Simulation summary

ferroelectric orthorhombic hafnium dioxide, substitutional Y impurity at the Hf site paired with the H interstitial, charge +1, spin 1/2, about C1 symmetry, nucleus: O with 2 Hf at 2.10 to 2.15 Å, 1 O at 2.36 Å and 1 Y at 2.39 Å, with the most spin / hybrid DFT (HSE06) (remark: the electron may be partly the host's own) / ¹⁷O Fermi contact term: -50.4 MHz / A_dip(¹⁷O) (A∥ = A_iso + 2A_dip): -99.5 MHz / ¹⁷O NQCC: -10.9 MHz / ηQ: 0.13 / site spin magnetisation (Voronoi-cell integration): 0.640 electrons / spin-up minus spin-down s occupation in the atom's PAW sphere: 0.011 electrons